Crystal; Space group; System; Theory; Remark; Formation energy [eV]
YLi₂; #227; neutral vacant Li site, 24-atom supercell, Y-rich conditions; DFT (r2SCAN); doubtful: it includes the strain energy of another functional's geometry; 0.9
ZnCd₃S₄; #156; neutral vacant Cd site (site 2 of 3), 32 atoms per supercell, pure elements as reference; MACE-MPA-0+D3(BJ) (machine-learned potential); -; 3.1
TaTiSi₄; #38; neutral vacant Si site (site 2 of 4), 30 atoms per supercell, pure elements as reference; PET-OMAD-S (machine-learned potential); -; 0.3
TaN; P-62m; neutral O interstitial, 36-atom cell, N-rich; DFT (PBE); -; -2.0